First-principles data

Compound & Space group & Method & Result \\
\hline
KPbBiBr₆ & P3̄1c, No. 163 & r²SCAN+rVV10 & absolute value of eQV_zz/h at the bromine nucleus 132 MHz; highest zero-field quadrupole resonance frequency of the Br nuclei 74.9 MHz \\
C₆H₇Br₂NO & P2₁/c, No. 14 & r²SCAN+rVV10 & absolute value of eQV_zz/h at the nitrogen nucleus 3.65 MHz; highest zero-field quadrupole resonance frequency of the N nuclei 2.86 MHz \\